Task: estimate the RPBE//r²SCAN+rVV10 result for the etch step *InF + F2(g) → *InF-F + F (on 1 P) (F2 splitting its F-F bond; once the site has reacted with 1 F2) on bare InP(110) (1.47 nm² cell) (remark: not checked against measurements; a barrierless path may exist; a higher saddle may lie on the way; a lower path may exist; the saddle covers only a later part of the step; the saddle covers only part of the step).
Answer: E_a,rev 0.01 eV

Q: What does ωB97M-V//r²SCAN+rVV10 give for the etch step *Ga + *AsH2 + HCl(g) → *Ga-Cl + AsH3(g) (HCl turning AsH2 into AsH3; once the site has reacted with 1 HCl) on GaAs(110), with one OH on each top Ga and one H on each top As (1.35 nm² cell) (remark: not checked against measurements; a barrierless path may exist; a higher saddle may lie on the way; a lower path may exist; a surface atom is also pulled from its site; the saddle covers only a later part of the step; the saddle covers only part of the step; the surface is metastable, as it has a lower form)?
A: The backward barrier from the adsorbed product state is 0.26 eV.

Task: estimate the r²SCAN result for oxygen vacancy near the a-HfO₂/a-Al₂O₃ interface (0.9 Å into the amorphous Al2O3 from interface 1, total charge 0, reaction: the O vacancy + H2 → 2 H on its cations) (remark: one path at one site in one model; the products have a lower arrangement; not checked against measurements).
Answer: activation energy of the reverse reaction 1.24 eV and energy of the final state relative to the initial state -1.10 eV

Q: What does RPBE give for the •Ge≡O3 defect near the GeO₂/Ge(001) interface (3.7 Å into the amorphous GeO2 from interface 2, total charge 0, reaction: Ge-H + H2O → Ge-OH + H2) (remark: one path at one site in one model; the products have a lower arrangement; not checked against measurements)?
A: The activation energy of the reverse reaction is 1.68 eV and the energy of the final state relative to the initial state is 0.92 eV.

Task: estimate the rev-vdW-DF2//r²SCAN+rVV10 result for the etch step *AlCl2 + Cl2(g) → *AlCl2-Cl + Cl (on 1 Al and 1 N) (Cl2 splitting its Cl-Cl bond; once the site has reacted with 2 Cl2) on clean AlN(101̄0) surface (0.93 nm² cell) (remark: not checked against measurements; a barrierless path may exist; a higher saddle may lie on the way; a lower path may exist; other bonds change too; the product is barely a minimum; the product isn't quite the equation's; the saddle covers only a later part of the step; the saddle covers only part of the step).
Answer: E_a,rev 0.00 eV

Q: What does HSE06-D3(BJ)//r²SCAN+rVV10 give for the etch step (*Si)Ge(OH)3 + H2O(g) → *SiH + Ge(OH)4(g) (H2O breaking the last Ge-Si back bond; once the site has reacted with 2 H2O) on Si₀.₅Ge₀.₅(100)-(2×1):H (one H per dimer atom) (at the Ge that starts bonded to O at 1.78, O at 1.79, O at 1.80 and Si at 2.39 Å, whose 2.39 Å bond breaks, 1.22 nm² cell) (remark: r2SCAN+rVV10 missed its lab check on barriers; a higher saddle may lie on the way; may include the relief of strain in an etched pit; one random arrangement of the alloy; the saddle covers only part of the step)?
A: The backward barrier from the surface-bound products is 1.71 eV.

Task: estimate the rev-vdW-DF2//r²SCAN+rVV10 result for the reaction H* + H* → H2(g) (recombinative desorption) at two neighbouring atoms of a step's edge (C-H and C-H) on H-covered 4H-SiC(0001) with bilayer steps (2.62 nm² cell) (remark: r2SCAN+rVV10 missed its lab check on barriers; a higher saddle may lie on the way; a spin crossing wasn't calculated; its electronic state is in doubt; the saddle covers only part of the step).
Answer: backward barrier from the adsorbed products 0.41 eV

Task: estimate the RPBE//r²SCAN+rVV10 result for the reaction Ge2H6(g) → GeH3* + GeH3* (dissociative adsorption; GeH3 goes to the Ge atom and GeH3 to the Si atom) at the two atoms of one dimer (bare Si and bare Ge) on otherwise H-covered Si0.75Ge0.25(001)-2×1, strained to the lattice of Si (−1.0%) (2.36 nm² cell) (remark: r2SCAN+rVV10 missed its lab check on barriers; one random arrangement of the alloy; other bonds change too; the product isn't quite the equation's).
Answer: reverse reaction barrier 1.05 eV

Q: What does r²SCAN+rVV10 give for the reaction MoO2Cl2 → MoOCl2* + O* (dissociative adsorption) on clean ruthenium (0001) surface (1.01 nm² cell) (remark: this method missed its lab check on barriers; a higher saddle may lie on the way; other bonds change too; the saddle covers only a later part of the step; the saddle may be that of another motion)?
A: The reverse reaction barrier is 0.63 eV.

Task: estimate the ωB97M-V//r²SCAN+rVV10 result for the etch step *HfF5 + HCl(g) → *HfF5-Cl + H (on 1 F) (HCl splitting its H-Cl bond) on fluorinated (1̄11)-oriented slab of monoclinic HfO₂ with 18.3 × 10¹⁴ fluorine atoms per cm² (1.31 nm² cell) (remark: not checked against measurements; other bonds change too; the product isn't quite the equation's; the surface is metastable, as it has a lower form).
Answer: E_a,rev 0.68 eV

Q: What does HISS give for a Si dangling bond (backed by three Si, a model of the Pb1 centre) near the interface of SiO₂/Si(001) (0.6 Å into the Si from interface 2, total charge 0, reaction: Si-H + H2O → Si-OH + H2) (remark: one path at one site in one model; the products have a lower arrangement; not checked against measurements)?
A: The activation energy of the reverse reaction is 1.69 eV and the energy of the final state relative to the initial state is -0.05 eV.

Q: What does rev-vdW-DF2//r²SCAN+rVV10 give for the etch step *IrF + *F → IrF2(g) (the Ir is an adatom, and takes F from the terrace) on Ir(111) with 3.9 F per nm² on its terrace (1.02 nm² cell) (remark: not checked against measurements; a higher saddle may lie on the way; a structure isn't fully relaxed; the product is barely a minimum)?
A: The backward barrier from the adsorbed product state is 0.00 eV.

Task: estimate the HSE06 result for a Si dangling bond (backed by three C) near the interface of SiO2 on 4H-SiC(11-20) (0.8 Å into the 4H-SiC from interface 2, total charge 0, reaction: Si-H → bare Si + H in a nearby bond) (remark: one path at one site in one model; the bonds that change differ from those named; an end point may not be fully relaxed; a higher saddle may be missing; more than one step, with one saddle converged; the path dips below its end; this method missed its lab check).
Answer: activation energy of the reverse reaction 1.32 eV

Q: What does rev-vdW-DF2//r²SCAN+rVV10 give for the reaction SiH2CH3* + H* → SiH2* + CH4(g) (elimination from an adsorbed fragment; the group's CH3 leaves with the other site's H) at neighbouring atoms of two dimers in one row (Si-SiH2CH3 and Si-H) on otherwise H-passivated Si(001)-2×1 surface (2.36 nm² cell) (remark: not checked against measurements; the path's product lies well above the lowest)?
A: The backward barrier from the adsorbed products is 0.48 eV.

Task: estimate the r²SCAN result for oxygen vacancy near the a-SiO₂/a-InGaZnO₄ interface (2.2 Å into the amorphous InGaZnO4 from interface 2, total charge +1, reaction: H in the O vacancy → the vacancy + H on a nearby anion) (remark: one path at one site in one model; the products have a lower arrangement; not checked against measurements).
Answer: activation energy of the reverse reaction 1.07 eV and energy of the final state relative to the initial state 0.13 eV

Task: estimate the rev-vdW-DF2//r²SCAN+rVV10 result for the etch step (*N)SnF3 + HCl(g) → *NH + SnClF3(g) (HCl breaking the last Sn-N back bond; once the site has reacted with 2 HF; Sn in place of the reacting Si atom; the site also has a dative bond to *NH; the site also has a dative bond to *NH2) on (0001)-oriented β-Si₃N₄ covered by NH₂ and NH species at respective areal densities of 6.0 and 6.0 per nm² (1.50 nm² cell) (remark: r2SCAN+rVV10 missed its lab check on barriers; a higher saddle may lie on the way; the saddle covers only a later part of the step; the saddle covers only part of the step).
Answer: backward barrier from the surface-bound products 1.35 eV

Q: What does HISS give for oxygen vacancy near the a-Al₂O₃/a-InGaZnO₄ interface (0.2 Å into the amorphous InGaZnO4 from interface 1, total charge +1, reaction: H in the O vacancy → the vacancy + H on a nearby anion) (remark: one path at one site in one model; the products have a lower arrangement; not checked against measurements)?
A: The activation energy of the reverse reaction is 1.34 eV and the energy of the final state relative to the initial state is 0.68 eV.

Task: estimate the r²SCAN result for a Si dangling bond (backed by two Si and one Ge, a centre of the Pb family) near the interface of SiO2 on Si0.75Ge0.25(001) strained to Si (0.9 Å into the Si0.75Ge0.25 from interface 1, total charge 0, reaction: Si• + NH3 → Si-NH2 + H) (remark: one path at one site in one model; the bonds that change differ from those named; the released atom ends up bonded, not free; may include a change elsewhere in the stack; the products have a lower arrangement; not checked against measurements).
Answer: activation energy of the reverse reaction 0.55 eV

Task: estimate the HSE06 result for an O vacancy near the interface of HfO2/SiO2 on Si(001) (1.1 Å into the amorphous HfO2 from interface 2, the first interface of SiO2 with HfO2, total charge +1, reaction: H in the O vacancy → the vacancy + H on a nearby anion) (remark: one path at one site in one model; the products have a lower arrangement; not checked against measurements).
Answer: activation energy of the reverse reaction 0.46 eV and energy of the final state relative to the initial state 2.59 eV

Q: What does HSE06-D3(BJ)//r²SCAN+rVV10 give for the etch step (*O)3Si(OCH3) + HF(g) + H2O(g) → (*O)2SiF(OCH3) + *OH + H2O(g) (HF breaking the Si-O back bond, with H2O as the proton's relay) on (101) surface of α-cristobalite SiO₂ with a single-silanol density of 4.9 nm⁻² (1.63 nm² cell) (remark: r2SCAN+rVV10 missed its lab check on barriers; the product is barely a minimum)?
A: The backward barrier from the surface-bound products is 0.02 eV.

Q: What does r²SCAN give for a Si dangling bond (backed by three Si) near the interface of Si2N2O on Si(001) (1.0 Å into the Si from interface 2, total charge -1, reaction: Si-H + H in a bond of the channel → bare Si + H2) (remark: one path at one site in one model; the bonds that change differ from those named; the products have a lower arrangement; the same calculation in HSE06 missed its lab check)?
A: The activation energy of the reverse reaction is 0.74 eV and the energy of the final state relative to the initial state is 1.21 eV.

Task: estimate the r²SCAN+rVV10 result for the etch step *GaCl + Cl2(g) → *GaCl-Cl + Cl (on 1 N) (Cl2 splitting its Cl-Cl bond; once the site has reacted with 1 Cl2) on clean GaN(101̄0) surface (0.99 nm² cell) (remark: not checked against measurements; a barrierless path may exist; a higher saddle may lie on the way; a lower path may exist; other bonds change too; the product is barely a minimum; the product isn't quite the equation's; the saddle covers only a later part of the step; the saddle covers only part of the step).
Answer: E_a,rev 0.03 eV

Q: What does HSE06 give for the As_2O≡Ga• defect near the interface of Al₂O₃ on cation-ended In₀.₅Ga₀.₅As(001) (0.5 Å into the In0.5Ga0.5As from interface 2, the lower cation-terminated (001) face of In0.5Ga0.5As against Al2O3, total charge 0, reaction: Ga• + HCl → Ga-Cl + H) (remark: one path at one site in one model; the dangling bond's spin starts on another atom; the released atom ends up bonded, not free; the products have a lower arrangement; not checked against measurements)?
A: The activation energy of the reverse reaction is 1.22 eV and the energy of the final state relative to the initial state is -1.09 eV.

Q: What does RPBE//r²SCAN+rVV10 give for the etch step *In + *OH + HF(g) + H2O(g) → *In-F + H2O(g) + H2O(g) (HF turning OH into H2O, with H2O as the proton's relay, with its F going to In) on amorphous InGaZnO4 with 6.9 OH per nm² (1.16 nm² cell) (remark: not checked against measurements; a barrierless path may exist; a higher saddle may lie on the way; one patch of a glass that a learned potential made; the saddle covers only a later part of the step; the saddle covers only part of the step; the surface is metastable, as it has a lower form)?
A: The backward barrier from the adsorbed product state is 0.20 eV.